Calculated properties

H interstitial in 3:1:2 (In:Sn:Zn) amorphous In-Sn-Zn oxide, Fermi level at the conduction band minimum, against ½H2 / r2SCAN meta-GGA (remark: a learned potential made the glass; not checked against measurements; some of its traps are shallow in r2SCAN, and may ionise in a larger cell) / σ(E_f) over sites, q = -1 0.22 eV
hydrogen interstitial (H_i) in amorphous In-La oxide with In:La = 5:1, Fermi level at the conduction band minimum, against ½H2 / DD-PBE0 (remark: a learned potential made the glass; not checked against measurements; some of its traps are shallow in r2SCAN, and may ionise in a larger cell) / σ(E_f) over sites, q = -1 0.40 eV
substitutional chlorine impurity (Cl_O) in an amorphous oxide of Ga and Zn in the atomic ratio 1:1, Fermi level at the conduction band minimum, against ½Cl2 and ½O2 / r2SCAN meta-GGA (remark: a learned potential made the glass; not checked against measurements) / σ(E_f) over sites, q = +1 0.29 eV
interstitial Cl in amorphous In2O3, Fermi level at the conduction band minimum, against ½Cl2 / HSE06 hybrid DFT (remark: a learned potential made the glass; not checked against measurements) / σ(E_f) over sites, q = -1 0.37 eV